Relaxed structures from a DFT study of an O vacancy near the interface of SiO2 on Si(001) (model 3)

They can include metastable forms and reference structures, such as a clean host or a free molecule. Learned potentials proposed many of the starting structures, and made any amorphous part.

A periodic cell (H6O68Si133, charge +2), relaxed in r2SCAN:
207
Lattice="10.8886 0 0 0 10.8886 0 0.5359 0.1607 30.0152" pbc="T T T"
O 2.798 8.218 0.115
O 8.292 2.726 0.257
Si 1.633 7.129 0.534
Si 1.269 1.304 0.645
Si 4.378 4.118 0.585
Si 3.929 9.339 0.551
Si 7.224 1.575 0.747
Si 7.438 7.391 0.731
Si 9.124 9.125 0.684
Si 9.383 3.817 0.832
Si 2.798 5.43 1.816
Si 2.82 0.058 1.923
Si 0.07 8.228 1.94
Si 5.563 8.225 1.909
Si 5.643 2.783 2.044
Si 8.275 5.547 1.991
Si 0.041 2.638 2.132
Si 8.292 10.854 2.081
Si 4.205 6.777 3.218
Si 4.212 1.387 3.301
Si 1.477 4.101 3.286
Si 1.452 9.583 3.295
Si 6.947 4.171 3.386
Si 9.705 6.809 3.356
Si 6.833 9.57 3.38
Si 9.627 1.289 3.474
Si 2.843 8.166 4.622
Si 2.842 2.747 4.679
Si 0.155 5.442 4.723
Si 5.531 5.49 4.72
Si 8.271 8.178 4.69
Si 5.524 0.047 4.751
Si 8.281 2.748 4.752
Si 0.138 10.855 4.794
Si 1.517 6.817 6.045
Si 4.175 9.518 6.044
Si 1.498 1.376 6.069
Si 6.913 1.389 6.092
Si 4.2 4.097 6.058
Si 9.679 4.08 6.08
Si 6.924 6.824 6.068
Si 9.632 9.503 6.092
Si 8.296 5.441 7.432
Si 0.132 8.145 7.438
Si 5.555 8.185 7.443
Si 2.838 10.884 7.441
Si 0.136 2.715 7.467
Si 5.56 2.75 7.455
Si 2.856 5.459 7.452
Si 8.284 10.9 7.457
Si 4.206 1.365 8.776
Si 9.658 1.353 8.825
Si 1.511 4.072 8.802
Si 6.949 4.086 8.806
Si 4.225 6.809 8.818
Si 9.672 6.778 8.788
Si 1.481 9.516 8.794
Si 6.917 9.539 8.805
Si 8.293 8.141 10.135
Si 2.879 2.717 10.184
Si 8.293 2.722 10.206
Si 5.601 5.443 10.19
Si 11.031 5.416 10.171
Si 2.847 8.174 10.189
Si 5.55 10.92 10.169
Si 11.022 10.864 10.19
Si 1.533 1.331 11.52
Si 4.259 4.067 11.548
Si 1.516 6.755 11.524
Si 6.973 6.795 11.542
Si 9.638 9.475 11.502
Si 4.203 9.567 11.533
Si 6.887 1.381 11.552
Si 9.689 4.068 11.552
Si 5.589 8.197 12.847
Si 8.224 10.82 12.828
Si 11.076 2.683 12.882
Si 2.921 5.432 12.914
Si 8.335 5.432 12.942
Si 10.98 8.071 12.857
Si 5.577 2.748 13.014
Si 2.864 10.904 12.975
Si 9.622 1.278 14.078
Si 1.588 4.023 14.241
Si 4.294 6.86 14.235
Si 1.461 9.408 14.157
Si 9.69 6.761 14.345
Si 6.907 9.496 14.277
Si 4.224 1.373 14.406
Si 6.99 4.129 14.362
Si 10.908 10.723 15.424
Si 8.41 2.641 15.549
Si 11.123 5.349 15.613
Si 2.836 8.146 15.571
Si 5.788 5.727 15.683
Si 8.295 8.166 15.662
Si 5.597 10.857 15.718
Si 3.082 2.955 15.787
O 1.075 0.886 16.104
Si 10.124 3.619 16.821
Si 7.295 1.116 16.938
Si 4.25 4.603 16.922
Si 1.801 6.522 16.926
Si 9.433 9.72 16.949
Si 4.037 9.577 16.959
Si 0.853 1.985 17.28
O 2.365 2.591 17.264
Si 6.957 7.086 17.261
O 3.034 5.58 17.453
O 8.377 10.877 17.452
H 3.121 10.517 17.666
O 6.78 1.982 18.208
O 5.035 3.986 18.202
H 9.694 4.025 18.171
O 1.054 7.14 18.224
O 10.005 8.949 18.273
Si 5.439 8.468 18.447
O 0.394 1.177 18.595
Si 6.329 3.355 18.935
O 7.558 4.423 18.987
Si 10.624 7.632 19.011
O 9.544 6.414 19.052
Si 7.962 5.999 19.182
O 6.049 9.754 19.28
O 4.91 7.406 19.581
Si 10.965 1.194 20.181
O 5.87 2.962 20.409
O 9.367 1.121 20.478
O 11.114 8.089 20.479
O 7.576 6.375 20.723
O 4.668 0.626 20.828
O 0.66 2.575 20.758
Si 5.728 10.297 20.787
O 0.745 10.741 20.813
O 3.283 2.823 20.964
Si 4.819 7.48 21.23
Si 4.73 2.191 21.255
Si 10.975 9.391 21.434
O 7.088 10.893 21.391
O 1.697 4.881 21.455
O 3.253 7.144 21.534
Si 8.652 0.206 21.62
Si 1.863 3.26 21.593
O 5.144 9.038 21.63
O 9.384 9.652 21.629
Si 6.697 6.236 22.112
Si 2.458 5.997 22.351
O 6.641 4.667 22.575
O 5.192 2.41 22.789
O 0.788 9.099 22.852
O 8.865 0.915 23.051
O 1.857 2.733 23.122
O 3.635 5.204 23.131
O 1.442 6.636 23.427
O 7.436 7.017 23.356
Si 6.128 3.479 23.568
H 1.063 2.75 23.661
Si 0.6 7.915 23.937
O 9.936 7.509 24.017
O 7.319 2.64 24.276
Si 8.123 1.248 24.44
Si 8.471 7.208 24.595
Si 3.972 5.09 24.697
O 5.291 4.169 24.772
O 7.166 10.888 24.882
O 4.244 6.581 25.261
O 2.701 4.422 25.414
O 1.109 8.411 25.383
O 9.319 1.467 25.511
O 8.573 5.836 25.484
O 8.015 8.452 25.553
H 2.636 10.437 25.592
O 5.473 8.884 25.738
Si 6.921 9.614 25.864
O 0.743 2.74 26.081
Si 2.036 9.33 26.343
Si 4.582 7.687 26.386
Si 10.155 2.277 26.615
Si 2.02 3.601 26.598
Si 8.925 5.222 26.939
O 3.219 8.367 26.948
O 9.343 3.645 26.963
O 3.124 2.623 27.268
O 5.277 4.198 27.431
O 6.99 10.227 27.382
O 1.109 9.961 27.528
O 10.175 6.064 27.588
O 5.397 6.888 27.562
O 5.392 1.476 27.709
O 1.581 4.691 27.703
O 10.39 1.236 27.852
O 7.603 5.385 27.857
Si 4.561 2.84 27.965
Si 6.015 5.487 28.098
Si 6.167 0.247 28.431
Si 0.52 5.569 28.519
Si 11.03 10.783 28.52
O 9.9 9.773 29.137
O 1.34 6.78 29.23
O 5.107 10.191 29.234
H 7.692 7.292 29.319
O 7.199 0.927 29.477
O 4.393 3.113 29.568
O 10.784 4.593 29.638
H 2.311 2.403 29.656
O 5.753 5.38 29.713
O 0.945 0.326 29.863

A periodic cell (H6O68Si133, charge +2), relaxed in HSE06:
207
Lattice="10.8886 0 0 0 10.8886 0 0.5359 0.1607 30.0152" pbc="T T T"
O 2.838 8.195 0.166
O 8.341 2.714 0.262
Si 1.691 7.103 0.631
Si 1.319 1.285 0.738
Si 4.427 4.106 0.658
Si 3.954 9.315 0.653
Si 7.278 1.573 0.802
Si 9.461 3.778 0.844
Si 7.476 7.384 0.797
Si 9.165 9.102 0.768
Si 2.851 5.42 1.868
Si 2.849 0.03 1.993
Si 8.347 5.521 1.98
Si 0.112 8.207 1.982
Si 5.599 8.215 1.963
Si 5.691 2.766 2.076
Si 8.324 10.849 2.113
Si 0.072 2.625 2.183
Si 4.238 1.389 3.345
Si 1.508 4.097 3.33
Si 4.239 6.774 3.279
Si 6.995 4.174 3.404
Si 9.729 6.797 3.387
Si 1.466 9.571 3.36
Si 6.856 9.577 3.419
Si 9.649 1.279 3.526
Si 2.86 8.159 4.643
Si 2.865 2.746 4.698
Si 0.175 5.44 4.739
Si 5.57 5.477 4.728
Si 8.288 8.174 4.691
Si 5.542 0.048 4.772
Si 8.301 2.746 4.758
Si 0.154 10.854 4.822
Si 1.507 1.388 6.091
Si 6.919 1.405 6.107
Si 4.213 4.106 6.075
Si 9.684 4.087 6.093
Si 1.522 6.825 6.066
Si 6.934 6.836 6.08
Si 4.176 9.529 6.06
Si 9.631 9.506 6.108
Si 5.561 2.758 7.447
Si 2.859 5.467 7.44
Si 8.297 5.452 7.417
Si 5.555 8.197 7.425
Si 11.014 8.153 7.427
Si 2.838 10.894 7.433
Si 8.282 10.908 7.442
Si 0.135 2.726 7.455
Si 4.191 1.388 8.771
Si 9.642 1.374 8.812
Si 1.494 4.096 8.793
Si 6.936 4.108 8.795
Si 4.208 6.839 8.804
Si 9.655 6.798 8.782
Si 1.462 9.536 8.782
Si 6.898 9.564 8.793
Si 2.855 2.74 10.148
Si 11.008 5.435 10.138
Si 5.581 5.473 10.142
Si 8.268 8.166 10.097
Si 5.529 10.942 10.137
Si 8.274 2.742 10.17
Si 2.821 8.196 10.155
Si 11.002 10.887 10.15
Si 1.492 1.366 11.487
Si 6.857 1.411 11.52
Si 4.223 4.117 11.496
Si 9.653 4.1 11.522
Si 1.473 6.789 11.494
Si 6.933 6.831 11.504
Si 9.603 9.512 11.458
Si 4.161 9.605 11.498
Si 11.03 2.713 12.829
Si 10.927 8.108 12.798
Si 5.541 8.232 12.783
Si 8.201 10.857 12.776
Si 5.534 2.802 12.933
Si 2.875 5.461 12.858
Si 8.288 5.467 12.882
Si 2.816 10.939 12.919
Si 9.572 1.328 14.049
Si 1.379 9.464 14.103
Si 1.532 4.057 14.186
Si 4.22 6.918 14.172
Si 6.856 9.54 14.203
Si 4.161 1.46 14.317
Si 6.937 4.169 14.298
Si 9.626 6.803 14.285
Si 10.831 10.763 15.379
Si 8.352 2.704 15.498
Si 11.065 5.396 15.524
Si 2.746 8.194 15.499
Si 5.579 0.092 15.573
Si 5.684 5.736 15.592
Si 8.225 8.206 15.6
Si 2.993 2.981 15.733
O 0.995 0.865 16.151
Si 3.96 9.751 16.732
Si 10.074 3.679 16.753
Si 4.142 4.641 16.846
Si 7.237 1.188 16.881
Si 1.713 6.559 16.857
Si 9.334 9.766 16.888
Si 0.776 2.032 17.244
O 2.293 2.612 17.233
Si 6.827 7.122 17.165
O 2.944 5.626 17.415
O 8.278 10.918 17.424
H 3.121 10.628 17.598
H 9.646 4.115 18.1
O 6.688 2.023 18.192
O 4.946 4.061 18.156
O 0.916 7.122 18.179
Si 5.327 8.623 18.151
O 9.893 8.986 18.24
O 11.18 1.279 18.601
Si 6.222 3.406 18.866
O 7.463 4.472 18.983
Si 10.515 7.677 18.953
Si 7.822 6.051 19.082
O 9.382 6.498 19.145
O 4.39 7.653 19.233
O 5.97 9.719 19.221
Si 10.886 1.182 20.165
O 5.766 3.095 20.381
O 11.045 8.105 20.429
O 9.295 1.047 20.513
Si 4.027 7.955 20.712
Si 5.692 10.327 20.679
O 0.702 10.718 20.746
O 4.72 0.705 20.782
O 0.595 2.513 20.838
O 7.356 6.348 20.759
O 3.221 2.802 21.113
Si 4.716 2.26 21.256
O 2.939 7.11 21.408
Si 10.964 9.382 21.411
O 7.06 10.649 21.412
O 4.815 9.096 21.454
O 1.599 4.798 21.631
Si 8.605 0.142 21.669
Si 1.762 3.165 21.717
O 9.405 9.632 21.763
Si 7.438 5.866 22.251
Si 2.354 5.953 22.435
O 7.057 4.409 22.662
O 5.267 2.426 22.777
O 0.898 9.068 22.759
O 8.705 0.939 23.052
O 3.688 5.359 23.115
O 1.569 2.607 23.207
O 7.797 6.882 23.385
O 1.445 6.657 23.535
Si 6.223 3.355 23.675
H 1.976 3.041 23.962
Si 0.74 8.045 24
O 10.079 7.702 24.227
O 7.245 2.484 24.524
Si 8.159 1.141 24.552
O 5.393 4.3 24.663
Si 3.999 5.11 24.698
Si 8.684 7.193 24.795
O 7.265 10.739 24.959
O 2.773 4.225 25.271
O 1.387 8.639 25.315
O 4.163 6.543 25.375
O 9.423 1.405 25.501
O 8.795 5.769 25.526
O 8.01 8.334 25.689
O 5.505 8.792 25.761
H 2.89 10.579 25.898
Si 6.933 9.529 25.992
O 0.818 2.7 26.159
Si 4.608 7.639 26.492
Si 2.194 9.431 26.489
Si 2.092 3.579 26.619
Si 10.23 2.209 26.654
O 9.395 3.567 26.971
Si 9.035 5.144 27.027
O 3.288 8.363 27.066
O 3.205 2.635 27.284
O 5.368 4.147 27.427
O 6.969 10.17 27.467
O 1.695 4.786 27.592
O 5.465 6.82 27.588
O 1.143 9.939 27.593
O 10.256 5.998 27.67
O 5.419 1.438 27.757
O 7.665 5.355 27.831
O 10.416 1.16 27.864
Si 4.629 2.82 28.027
Si 6.088 5.424 28.148
Si 6.181 0.228 28.539
Si 0.634 5.514 28.579
Si 11.062 10.748 28.612
O 9.945 9.734 29.198
O 1.42 6.711 29.308
O 5.119 10.186 29.32
H 7.726 7.312 29.377
O 7.242 0.929 29.511
O 4.427 3.135 29.594
O 10.928 4.434 29.603
H 2.393 2.362 29.745
O 5.833 5.324 29.738
O 0.981 0.34 29.909

A periodic cell (H6O68Si133, charge +1, net moment 1 μB), relaxed in HSE06:
207
Lattice="10.8886 0 0 0 10.8886 0 0.5359 0.1607 30.0152" pbc="T T T"
O 2.841 8.19 0.177
O 8.341 2.709 0.271
Si 1.692 7.096 0.632
Si 1.319 1.278 0.737
Si 4.431 4.105 0.657
Si 3.959 9.311 0.652
Si 7.276 1.565 0.799
Si 7.481 7.38 0.799
Si 9.171 9.1 0.768
Si 9.461 3.773 0.851
Si 2.853 5.413 1.87
Si 2.851 0.025 1.994
Si 8.348 5.517 1.987
Si 0.115 8.202 1.986
Si 5.602 8.209 1.965
Si 5.694 2.762 2.076
Si 8.325 10.844 2.115
Si 0.071 2.615 2.188
Si 4.242 1.384 3.345
Si 1.51 4.089 3.331
Si 4.242 6.768 3.281
Si 6.998 4.167 3.41
Si 9.732 6.792 3.391
Si 1.47 9.566 3.363
Si 6.859 9.571 3.422
Si 9.65 1.27 3.531
Si 2.864 8.153 4.647
Si 2.869 2.74 4.701
Si 0.178 5.433 4.742
Si 5.572 5.471 4.733
Si 8.292 8.169 4.696
Si 5.545 0.043 4.774
Si 8.304 2.74 4.763
Si 0.157 10.848 4.826
Si 1.511 1.381 6.095
Si 6.923 1.399 6.112
Si 4.216 4.1 6.08
Si 9.689 4.081 6.098
Si 1.527 6.818 6.07
Si 6.938 6.829 6.085
Si 4.181 9.523 6.064
Si 9.635 9.499 6.114
Si 8.302 5.445 7.423
Si 2.864 5.461 7.446
Si 11.02 8.145 7.433
Si 5.56 8.191 7.432
Si 2.843 10.888 7.438
Si 8.287 10.902 7.448
Si 0.141 2.72 7.461
Si 5.566 2.751 7.452
Si 4.197 1.38 8.777
Si 9.648 1.368 8.819
Si 1.5 4.089 8.8
Si 6.942 4.101 8.801
Si 4.214 6.831 8.811
Si 9.661 6.791 8.788
Si 1.469 9.529 8.788
Si 6.904 9.558 8.8
Si 11.014 5.429 10.146
Si 8.275 8.159 10.105
Si 5.536 10.936 10.145
Si 2.863 2.734 10.154
Si 8.28 2.736 10.177
Si 5.588 5.466 10.15
Si 2.828 8.19 10.162
Si 11.009 10.88 10.156
Si 1.501 1.358 11.492
Si 6.864 1.406 11.528
Si 4.231 4.109 11.506
Si 9.659 4.094 11.53
Si 1.48 6.782 11.503
Si 6.941 6.824 11.513
Si 9.611 9.505 11.467
Si 4.17 9.597 11.506
Si 11.04 2.706 12.832
Si 10.934 8.1 12.809
Si 5.549 8.223 12.793
Si 8.205 10.849 12.783
Si 5.544 2.798 12.945
Si 2.885 5.456 12.866
Si 8.295 5.462 12.893
Si 2.824 10.932 12.926
Si 9.581 1.32 14.049
Si 1.392 9.455 14.111
Si 1.541 4.05 14.191
Si 4.235 6.906 14.185
Si 6.869 9.527 14.213
Si 4.172 1.449 14.326
Si 6.943 4.169 14.315
Si 9.631 6.798 14.299
Si 10.839 10.756 15.382
Si 8.366 2.698 15.497
Si 11.074 5.385 15.529
Si 2.761 8.186 15.507
Si 5.702 5.745 15.618
Si 8.224 8.192 15.619
Si 5.585 10.963 15.581
Si 3.007 2.978 15.738
O 1.003 0.868 16.139
Si 10.082 3.671 16.762
Si 3.971 9.736 16.753
Si 7.247 1.181 16.877
Si 4.158 4.634 16.859
Si 1.721 6.552 16.861
Si 9.347 9.755 16.893
Si 0.785 2.023 17.248
O 2.303 2.605 17.23
Si 6.85 7.112 17.207
O 2.953 5.618 17.412
O 8.293 10.915 17.413
H 3.114 10.634 17.576
H 9.649 4.11 18.103
O 6.698 2.025 18.168
O 4.951 4.043 18.162
O 0.919 7.118 18.169
Si 5.345 8.618 18.18
O 9.916 8.986 18.236
O 11.194 1.262 18.596
Si 6.245 3.405 18.871
O 7.477 4.472 18.945
Si 10.516 7.662 18.956
O 9.385 6.496 19.112
Si 7.807 6.059 19.166
O 5.978 9.739 19.224
O 4.439 7.639 19.264
Si 10.915 1.179 20.17
O 5.797 3.049 20.368
O 11.068 8.099 20.418
O 9.327 1.062 20.523
O 7.3 6.366 20.731
Si 5.715 10.331 20.697
O 0.726 10.711 20.743
O 4.718 0.688 20.808
O 0.636 2.512 20.819
Si 4.142 7.903 20.768
O 3.247 2.808 21.084
Si 4.738 2.254 21.268
O 3.01 7.106 21.448
Si 10.98 9.374 21.404
O 7.087 10.692 21.399
O 4.895 9.081 21.484
O 1.629 4.814 21.584
Si 8.633 0.149 21.673
Si 1.797 3.184 21.693
O 9.419 9.63 21.732
Si 7.852 5.762 22.191
Si 2.367 5.946 22.437
O 6.988 4.458 22.638
O 5.267 2.431 22.784
O 0.897 9.063 22.761
O 8.747 0.909 23.073
O 3.664 5.311 23.137
O 1.604 2.642 23.191
O 7.729 6.885 23.39
O 1.437 6.65 23.52
Si 6.245 3.413 23.631
H 2.021 3.081 23.937
Si 0.716 8.027 23.991
O 10.062 7.704 24.228
Si 8.145 1.159 24.545
O 7.257 2.505 24.485
O 5.38 4.253 24.702
Si 4.012 5.086 24.708
Si 8.629 7.189 24.727
O 7.241 10.763 24.963
O 2.769 4.22 25.296
O 1.377 8.617 25.31
O 4.156 6.526 25.386
O 9.397 1.41 25.526
O 8.792 5.792 25.537
O 8.005 8.342 25.676
O 5.491 8.799 25.769
H 2.875 10.566 25.882
Si 6.932 9.527 25.972
O 0.811 2.69 26.173
Si 4.603 7.635 26.482
Si 2.183 9.415 26.471
Si 2.084 3.571 26.626
Si 10.214 2.217 26.659
O 9.4 3.584 26.989
Si 9.026 5.165 27.016
O 3.279 8.358 27.065
O 3.19 2.629 27.313
O 5.359 4.146 27.446
O 6.967 10.163 27.462
O 1.683 4.774 27.608
O 5.454 6.824 27.598
O 1.138 9.937 27.584
O 10.243 6.005 27.7
O 5.416 1.436 27.768
O 7.661 5.356 27.845
O 10.408 1.168 27.878
Si 4.623 2.817 28.032
Si 6.084 5.43 28.146
Si 6.185 0.219 28.527
Si 0.625 5.511 28.584
Si 11.063 10.751 28.6
O 9.951 9.735 29.204
O 1.419 6.706 29.318
O 5.126 10.183 29.327
H 7.731 7.304 29.381
O 7.243 0.917 29.514
O 4.433 3.124 29.608
O 10.937 4.436 29.629
O 5.829 5.329 29.744
H 2.397 2.368 29.76
O 0.991 0.333 29.902

A periodic cell (H6O68Si133), relaxed in HSE06:
207
Lattice="10.8886 0 0 0 10.8886 0 0.5359 0.1607 30.0152" pbc="T T T"
O 2.812 8.197 0.156
O 8.301 2.721 0.273
Si 1.651 7.114 0.611
Si 3.932 9.32 0.623
Si 1.288 1.291 0.717
Si 4.399 4.134 0.658
Si 7.236 1.574 0.788
Si 7.464 7.393 0.801
Si 9.151 9.121 0.76
Si 9.412 3.793 0.85
Si 2.815 5.429 1.864
Si 2.824 0.032 1.975
Si 8.318 5.529 2.004
Si 0.093 8.216 1.985
Si 5.576 8.22 1.952
Si 5.668 2.78 2.074
Si 8.295 10.857 2.109
Si 0.039 2.625 2.171
Si 4.223 1.385 3.337
Si 1.488 4.088 3.326
Si 4.223 6.772 3.275
Si 6.979 4.167 3.421
Si 9.722 6.796 3.394
Si 1.461 9.569 3.361
Si 6.842 9.57 3.418
Si 9.632 1.276 3.524
Si 2.857 8.156 4.649
Si 2.855 2.739 4.698
Si 0.169 5.433 4.746
Si 5.555 5.474 4.736
Si 8.281 8.171 4.698
Si 5.533 0.044 4.773
Si 8.295 2.74 4.77
Si 0.146 10.852 4.821
Si 1.507 1.375 6.098
Si 6.92 1.39 6.117
Si 4.21 4.092 6.083
Si 9.687 4.074 6.107
Si 1.528 6.811 6.074
Si 6.935 6.823 6.09
Si 4.181 9.517 6.072
Si 9.635 9.496 6.115
Si 8.303 5.438 7.432
Si 0.135 8.14 7.437
Si 5.566 8.182 7.444
Si 2.843 10.882 7.445
Si 0.144 2.713 7.471
Si 5.567 2.744 7.458
Si 2.867 5.452 7.455
Si 8.291 10.895 7.456
Si 4.209 1.365 8.786
Si 9.659 1.352 8.832
Si 1.514 4.074 8.812
Si 6.952 4.086 8.813
Si 4.229 6.811 8.826
Si 9.675 6.777 8.795
Si 1.479 9.515 8.8
Si 6.92 9.542 8.813
Si 8.296 8.142 10.119
Si 2.881 2.716 10.168
Si 8.295 2.721 10.191
Si 5.604 5.443 10.175
Si 11.033 5.417 10.157
Si 2.847 8.175 10.173
Si 5.553 10.92 10.157
Si 11.023 10.864 10.176
Si 1.53 1.335 11.511
Si 6.886 1.383 11.546
Si 4.256 4.071 11.537
Si 9.686 4.074 11.541
Si 1.512 6.761 11.516
Si 6.971 6.801 11.53
Si 9.635 9.479 11.492
Si 4.199 9.572 11.522
Si 11.073 2.69 12.846
Si 10.976 8.077 12.83
Si 5.585 8.201 12.813
Si 8.222 10.822 12.804
Si 2.921 5.437 12.885
Si 8.33 5.437 12.911
Si 2.862 10.907 12.947
Si 5.571 2.752 12.987
Si 9.619 1.289 14.049
Si 1.453 9.418 14.136
Si 1.581 4.031 14.211
Si 4.291 6.869 14.209
Si 6.894 9.5 14.25
Si 6.979 4.141 14.333
Si 9.677 6.771 14.316
Si 4.215 1.381 14.386
Si 10.894 10.732 15.382
Si 8.396 2.651 15.498
Si 2.833 8.151 15.534
Si 11.117 5.362 15.562
Si 8.272 8.164 15.626
Si 5.776 5.732 15.653
Si 5.59 10.863 15.684
Si 3.061 2.956 15.751
O 1.057 0.864 16.113
Si 10.111 3.631 16.759
Si 7.287 1.13 16.894
Si 4.232 4.604 16.878
Si 1.793 6.525 16.88
Si 4.033 9.579 16.929
Si 9.409 9.728 16.887
Si 0.829 2.001 17.241
O 2.342 2.596 17.233
Si 6.938 7.099 17.244
O 3.022 5.584 17.418
O 8.363 10.887 17.411
H 3.12 10.517 17.638
H 9.674 4.047 18.104
O 6.781 2.002 18.172
O 5.026 3.995 18.163
O 1.04 7.141 18.182
O 9.993 8.955 18.21
Si 5.427 8.486 18.428
O 0.347 1.231 18.576
Si 6.316 3.368 18.895
O 7.541 4.438 18.979
O 9.537 6.437 19.041
Si 10.617 7.653 18.956
Si 7.956 6.014 19.155
O 6.021 9.782 19.266
O 4.926 7.44 19.598
Si 10.963 1.254 20.16
O 5.845 2.974 20.372
O 11.116 8.143 20.415
O 9.379 1.199 20.523
O 0.684 2.633 20.703
O 7.593 6.375 20.713
O 4.66 0.648 20.844
Si 5.733 10.331 20.767
O 0.743 10.793 20.779
O 3.268 2.85 20.988
Si 4.718 2.22 21.239
Si 4.867 7.519 21.238
O 7.097 10.943 21.343
O 1.742 4.956 21.409
Si 10.973 9.434 21.375
Si 8.653 0.243 21.617
Si 1.84 3.331 21.575
O 3.311 7.19 21.587
O 5.192 9.074 21.64
O 9.385 9.692 21.576
Si 6.739 6.252 22.109
Si 2.469 6.05 22.351
O 6.651 4.684 22.572
O 5.177 2.456 22.774
O 0.78 9.134 22.794
O 8.828 0.874 23.083
O 1.574 2.835 23.084
O 3.589 5.213 23.172
O 1.431 6.688 23.402
O 7.484 7.007 23.363
Si 6.133 3.5 23.559
H 1.993 3.266 23.833
Si 0.609 7.982 23.911
O 9.95 7.584 24.044
O 7.297 2.632 24.264
Si 8.1 1.242 24.465
Si 8.494 7.235 24.618
Si 3.952 5.069 24.729
O 5.305 4.202 24.762
O 7.128 10.897 24.923
O 1.158 8.5 25.328
O 2.703 4.246 25.352
O 4.141 6.537 25.355
O 9.284 1.481 25.534
O 8.631 5.876 25.513
O 7.995 8.472 25.559
O 5.459 8.834 25.746
H 2.674 10.505 25.664
Si 6.885 9.612 25.896
O 0.734 2.711 26.194
Si 4.546 7.675 26.435
Si 2.037 9.384 26.364
Si 10.122 2.269 26.656
Si 2.008 3.585 26.652
O 9.325 3.655 26.966
Si 8.932 5.236 26.973
O 3.198 8.398 26.969
O 3.112 2.647 27.36
O 6.929 10.218 27.408
O 5.273 4.191 27.461
O 1.066 9.98 27.517
O 1.603 4.791 27.63
O 5.364 6.875 27.596
O 10.166 6.056 27.663
O 5.366 1.472 27.768
O 7.581 5.408 27.838
O 10.316 1.205 27.873
Si 4.562 2.846 28.041
Si 6.004 5.483 28.137
Si 6.15 0.245 28.495
Si 0.537 5.557 28.565
Si 11.013 10.787 28.557
O 9.928 9.76 29.2
O 1.346 6.744 29.308
O 5.105 10.189 29.301
H 7.726 7.3 29.385
O 7.203 0.931 29.502
O 4.411 3.137 29.625
O 10.845 4.496 29.621
O 5.769 5.376 29.742
O 0.977 0.369 29.841
H 2.383 2.408 29.778
